Task: estimate the r²SCAN+rVV10 result for Ag5PuBr12 (space group C2/m).
Answer: volume per atom 28.1 Å³ per atom

Task: estimate the r²SCAN+rVV10 shifted to the HSE06 gap result for Cs4La3PuTe8 (space group R-3m).
Answer: calculated onset–gap separation (E_onset − E_gap) 0.23 eV, E_onset (direct absorption, α = 10/μm) 3.35 eV, linear absorption coefficient (direct transitions, 589 nm) 0.45 per μm and ideal solar cell efficiency η (thickness L = 0.5 μm, direct absorption) 14.3 %

Q: What does r²SCAN+rVV10 give for CuInZrTe3 (space group Pnma)?
A: The plasma energy is 0.25 eV, the rms Fermi velocity ⟨v_F²⟩^(1/2) is 1.85 ×10⁵ m/s, the smallest principal plasma frequency is 0.20 eV and the maximum plasma energy ħω_p is 0.31 eV.

Task: estimate the HSE06 result for K2SrFeO4 (space group I-4).
Answer: calculated smallest direct gap 3.11 eV

Q: What does r2SCAN give for ZrPd4Al3 (space group R-3m)?
A: The ratio of absorption cross-section to particle volume for a small sphere suspended in water at wavelengths of 400 to 700 nm is 23 μm²/μm³ and the ratio of absorption cross-section to particle volume for a small sphere suspended in water at wavelengths of 700 to 1350 nm is 5.4 μm²/μm³.

Q: What does r2SCAN give for NaTeO2Cl (space group P21/m)?
A: The m*_DOS (electrons) is 1.6 m₀, the effective conduction band density of states (300 K) is 5.3e+19 cm^-3, the energy difference between the first and second conduction bands is 1.17 eV, the mh is 2.4 m₀, the hole DOS mass mdh is 4.0 m₀ and the valence-band effective DOS at 300 K is 2e+20 cm^-3.

Task: estimate the r2SCAN result for Y2Ag2Zn15 (space group R-3m).
Answer: lightness (L*) 80, CIELAB a* 1, b* -5 and metric chroma C*ab 5

Q: What does r2SCAN give for KCoCrSe3 (space group P21/m)?
A: The shortest Co–Se bond length is 2.35 Å, the shortest Cr–Se bond length is 2.51 Å and the shortest K–Se bond length is 3.29 Å.

Task: estimate the r2SCAN result for V4WRu (space group Cmmm).
Answer: density of states at the Fermi energy 0.46 per eV per atom

Task: estimate the r2SCAN result for copper diphosphide (space group Pna21).
Answer: reflectance at 450 nm 27 %, reflectance at 550 nm 30 %, reflectance at 633 nm 42 % and reflectance at 650 nm 43 %

Q: What does r²SCAN+rVV10 give for Ba3SnN (space group P63/mmc)?
A: The density of states at the Fermi energy is 0.65 per eV per atom.

Task: estimate the r²SCAN+rVV10 shifted to the HSE06 gap result for K2PdICl3 (space group Amm2).
Answer: long-wavelength refractive index 1.87, high-frequency dielectric constant 3.51, optical constant n at 589 nm 1.97, double refraction at long wavelengths 0.330, Δn at 589 nm 0.429 and E_onset (direct absorption, α = 1/μm) 2.75 eV